* Pt2Sn3 [R-3c], Bi substituting for Sn, 1 in 18: r2SCAN meta-GGA a-axis length 6.851 Å, unit-cell parameter c 17.05 Å, average distance from the dopant site to its 4 nearest neighbors 2.795 Å, change in cell volume per atom 0.651 %
* ZrRuRhGa (1 1 0) surface [F-43m, cubic], t_film = 4.4 Å: r2SCAN meta-GGA electron work function 4.1 eV